With r2SCAN, we obtain for V_F-mediated Cl_F diffusion in cubic calcium fluoride (path: the lowest for long-range travel, charge +1) (remark: not checked against measurements) a migration barrier of 0.50 eV, a migration volume (positive if pressure raises the barrier) of 3.9 Å³, a slope of the migration barrier with tensile biaxial strain in the (001) plane (minimum over orientations) of -52 meV/%, a slope of the migration barrier with tensile biaxial strain in the (001) plane (maximum over orientations) of 1 meV/%, a slope of the migration barrier with tensile strain under uniaxial stress along [110] (minimum over orientations) of -61 meV/% and a slope of the migration barrier with tensile strain under uniaxial stress along [110] (maximum over orientations) of 33 meV/%.

Calculations on migration of the F interstitial in o-hafnium oxide (No. 29) (path: the lowest for long-range travel along one line, charge -1) with r2SCAN (remark: not checked against measurements) yield a migration barrier of 0.82 eV, a migration volume (positive if pressure raises the barrier) of 0.2 Å³, a slope of the migration barrier with tensile biaxial strain in the (001) plane of 52 meV/% and a slope of the migration barrier with tensile strain under uniaxial stress along [100] of 19 meV/%.

With PBEsol, we obtain for a vacancy on the Si sublattice in dinickel silicide (No. 62) (remark: the same calculation in r2SCAN missed its lab check on diffusion in compounds; a lower path may exist) a migration barrier (along a) of 2.25 eV, an activation energy of diffusion, formation plus migration (along a, stoichiometric crystal at 300 °C) of 3.38 eV, a migration barrier (along c) of 2.34 eV and an activation energy of diffusion, formation plus migration (along c, stoichiometric crystal at 300 °C) of 3.47 eV.

Calculations on Ag migration by the vacancy mechanism in Ta2N (P-31m) (on Ta's site, paired with a vacancy of Ta) with PBEsol on r²SCAN geometries (remark: not checked against measurements; activation energies built on it missed their lab check) yield a migration barrier (within the (001) plane) of 4.08 eV, a upper bound on the migration barrier (in all three dimensions) of 4.08 eV and a top of the highest hop in which the guest moves (above the lowest guest-vacancy pair) of 0.87 eV.

With optB86b-vdW on r²SCAN geometries, we obtain for Al diffusing by the vacancy mechanism in nickel monosilicide (No. 62) (replacing silicon, paired with a silicon vacancy, b the shortest and c the longest axis) (remark: not checked against measurements; an upper bound; activation energies built on it missed their lab check) a migration barrier (along [010]) of 1.42 eV, a upper bound on the migration barrier (in all three dimensions) of 1.55 eV and a top of the highest hop in which the guest moves (above the lowest guest-vacancy pair) of 0.58 eV.

Calculations on Co diffusing by the vacancy mechanism in titanium carbide (No. 225) (occupying the C lattice site, associated with a missing C atom) with r2SCAN (remark: not checked against measurements; a lower path may be missing; activation energies built on it missed their lab check) yield a migration barrier (in all three dimensions) of 2.41 eV and a top of the highest hop in which the guest moves (above the lowest guest-vacancy pair) of 0.37 eV.

With PBEsol, we obtain for Pd migration by the vacancy mechanism in Mo (Im-3m) (path: the lowest for long-range travel, on Mo's site, paired with a vacancy of Mo) a migration barrier of 1.29 eV.

Calculations on Au migration by the vacancy mechanism in MoSi2 (I4/mmm) (on Si's site, paired with a vacancy of Si) with optB86b-vdW on r²SCAN geometries (remark: not checked against measurements; activation energies built on it missed their lab check) yield a migration barrier (within the (001) plane) of 0.65 eV, a upper bound on the migration barrier (in all three dimensions) of 1.60 eV and a top of the highest hop in which the guest moves (above the lowest guest-vacancy pair) of 0.17 eV.